We ran OrbMol (a learned potential, on PBE0 structures) on the insertion reaction of CHF with the H$_3$C–SiCl$_3$ σ bond and found that its activation barrier for insertion is 5.97 kJ mol⁻¹, its ΔE$_r$ is -317.93 kJ mol⁻¹ and its singlet–triplet gap of the inserting species is 65.71 kJ mol⁻¹.
We ran HSE06+SOC on the Ga-for-Si substitution at plane 4, site 1 (4-fold coordinated by Si) in a-Zr$_{0.50}$Si$_{0.50}$-on-Si contact sample 1 and found that its dopant segregation energy referenced to the bulk is -0.302 eV and its n-SBH change is 0.776 eV.
We ran the mean of r2SCAN and BEEF-vdW on atomic oxygen on a Tc monolayer on W/Tc(0001) at a strain of +7.5% and found that its O adatom adsorption energy (1/4 ML) is -3.97 eV, its differential adsorption energy of oxygen on going from 1/4 to 1/2 monolayer is -3.74 eV, its adsorption energy E$_{ads}$ of the O added between 1/2 and 1 ML is -2.67 eV, its work function at 1/4 ML relative to the clean surface is 0.18 eV, its O–surface stretching frequency at 1/4 ML is 446 1/cm and its surface–subsurface layer swap energy with adsorbed O is -0.097 eV/atom.
When the Si⁰–Si²⁺–O diffusion pathway for beryllium at the interface between (001) silicon and SiO$_2$ (model A, entry 4: Si–Si = 2.37 Å, Si–O–Si = 126°) is calculated with PET-MAD (a learned potential), the energy change ΔE of the diffusion jump is -1.54 eV and the migration barrier is 0.419 eV.
We ran PET-MAD (a learned potential) on a Σ9(221) grain boundary in Cu with C in hole 1 and C in hole 3 and O for its roomy atom, in a 2-fold cell and found that its grain boundary segregation energy per defect is -0.679 eV, its boundary energy γ is 0.0247 J/m2 and its volume expansion per unit boundary area is 0.740 Å.
When atomic oxygen on a +1% strained Ag(111) surface is calculated with PET-MAD (a learned potential), the O adatom adsorption energy (1/4 ML) is -1.49 eV, the differential adsorption energy of oxygen on going from 1/4 to 1/2 monolayer is -0.276 eV, the adsorption energy E$_{ads}$ of the O added between 1/2 and 1 ML is 1.05 eV and the O–surface stretching frequency at 1/4 ML is 359 1/cm.
When atomic oxygen on a +1.5% strained Re(0001) surface is calculated with the mean of r2SCAN and BEEF-vdW, the O adatom adsorption energy (1/4 ML) is -3.66 eV, the differential adsorption energy of oxygen on going from 1/4 to 1/2 monolayer is -3.52 eV, the adsorption energy E$_{ads}$ of the O added between 1/2 and 1 ML is -3.06 eV, the work function at 1/4 ML relative to the clean surface is 0.095 eV, the O–surface stretching frequency at 1/4 ML is 525 1/cm and the surface–subsurface layer swap energy with adsorbed O is 0.00 eV/atom.
When a (10$\bar{1}$3) GB in Ru with C inserted in interstice 1 is calculated with PET-MAD (a learned potential, grain ang: 18, relaxed ang: 14), the grain boundary segregation energy per defect is -0.982 eV, the boundary energy γ is -0.0785 J/m2 and the volume expansion per unit boundary area is 0.262 Å.
When substitutional Se on Si site 2 (1 Ge and 3 Si neighbors) in layer 3 of the a-Ti$_{0.50}$(Si,Ge)0.50/Si$_{0.5}$Ge$_{0.5}$ interface (sample 13) is calculated with a tunnelling model on HSE06 (our DFT code, unrelaxed), the log₁₀(ρ$_c$ in Ω·cm²) is -9.36.
When the Sb-doped a-Ti$_{0.50}$(Si,Ge)0.50/Si$_{0.5}$Ge$_{0.5}$ contact (sample 11, dopant on Ge site 11 of the film, next to 5 Ti, 2 Ge and 1 Si) is calculated with r2SCAN (VASP, relaxed), the dopant segregation energy referenced to the bulk is -0.38 eV, the n-SBH change is 0.0136 eV and the dopant-induced volume change ΔV is 8.16 Å^3.
When atomic oxygen on a +4% strained Pt(111) surface is calculated with PET-MAD (a learned potential), the O adatom adsorption energy (1/4 ML) is -2.41 eV, the differential adsorption energy of oxygen on going from 1/4 to 1/2 monolayer is -1.84 eV, the adsorption energy E$_{ads}$ of the O added between 1/2 and 1 ML is -0.918 eV and the O–surface stretching frequency at 1/4 ML is 392 1/cm.
When the Cu Σ3(111) grain boundary with C substituted at the tight site is calculated with PET-MAD (a learned potential), the grain boundary segregation energy per defect is 0.879 eV, the boundary energy γ is 2.57 J/m2 and the volume expansion per unit boundary area is 0.973 Å.
We ran HSE06+SOC on Sn_Si at the a-Ti$_{0.50}$Si$_{0.50}$/Si contact (sample 15, plane 2, site 4, neighbours: 1 Ti, 4 Si) and found that its dopant segregation energy referenced to the bulk is -0.168 eV and its n-SBH change is -0.062 eV.
When As for Si in plane 2 (site 1, with 4 Si as neighbours) at a contact of amorphous Ti0.50Si0.50 on Si, sample 14 is calculated with r²SCAN, the dopant-induced volume change ΔV is 2.49 Å^3, the residual energy E$_{res}$ after removing the dopant is 0.00060 eV and the magnitude of the irreversible volume change left after dopant removal is 0.013 Å^3.
We ran r2SCAN (our DFT code, relaxing) on a (10$\bar{1}$3) ruthenium grain boundary with the atom at the spacious site removed and found that its grain boundary segregation energy per defect is -0.241 eV, its volume expansion per unit boundary area is 0.683 Å and its RA product is 0.6932 fΩ m².
We ran r2SCAN (VASP, relaxed) on C_Si on the film side of the a-Ti$_{0.50}$(Si,Ge)0.50/Si$_{0.5}$Ge$_{0.5}$ contact (wide sample 3, site 7, neighbors: 7 Ti + 2 Ge + 1 Si) and found that its dopant segregation energy referenced to the bulk is -0.969 eV, its n-SBH change is 0.0237 eV and its dopant-induced volume change ΔV is -1.38 Å^3.
We ran HSE06 on the C hop NH (O site) → Si⁴⁺ → NH (O site) at SiO$_2$/Si(001) (model A, around site 4, Si-O-Si = 126° and 162°, ε = -3.0%) and found that its energy change ΔE of the diffusion jump is 1.92 eV and its migration barrier is 3.64 eV.
When Ge migration along the O–Zn–O pathway (Zn substituted for Si⁴⁺) at the Si(001)/SiO$_2$ interface (model B, around site 8, Si–O–Si angles of 134° and 144°) is calculated with PET-MAD (a learned potential), the form. energy w.r.t. the atom in c-Si is -0.0932 eV and the migration barrier is 1.32 eV.
We ran MP2 (Psi4) on the insertion reaction of BF with the H$_3$Si–PH$_2$ σ bond and found that its dissociation energy of the complex back to reactants is 4.13 kJ mol⁻¹, its activation barrier for insertion is 61.34 kJ mol⁻¹ and its ΔE$_r$ is -174.24 kJ mol⁻¹.
When Pb migration along O-Si⁴⁺-O at the Si(110)/SiO$_2$ interface under -0.1% strain (model A, around site 28, Si-O-Si angles 143° and 150°) is calculated with PET-MAD (a learned potential), the form. energy w.r.t. the atom in c-Si is 1.86 eV and the energy change ΔE of the diffusion jump is 1.41 eV.
We ran PET-MAD (a learned potential) on Si hopping along Si¹⁺-O-Si³⁺ at a Si(110)/SiO2 interface, model D (across 25: Si-O-Si 152°) and found that its form. energy w.r.t. the atom in c-Si is 2.71 eV and its migration barrier is 1.29 eV.
We ran PET-MAD (a learned potential) on the O hop across the O-Si⁴⁺-O unit at site 125 (Si-O-Si bridges of 156° and 133°) in model A of amorphous SiO$_2$ and found that its energy change ΔE of the diffusion jump is -0.344 eV and its migration barrier is 1.59 eV.
We ran a tunnelling model on HSE06+SOC on an amorphous Ti$_{0.50}$Si$_{0.50}$ contact on Si (sample 8) with Se in place of the Si atom at site 13 in the film (adjacent to 6 Ti and 1 Si) and found that its log₁₀(ρ$_c$ in Ω·cm²) is -8.95.
We ran r²SCAN on the Si-doped Ir Σ7(123) grain boundary (structure II, interstitial position 3) and found that its grain boundary segregation energy per defect is -1.94 eV, its boundary energy γ is 0.768 J/m2, its volume expansion per unit boundary area is 0.667 Å and its RA product is 0.72 fΩ m².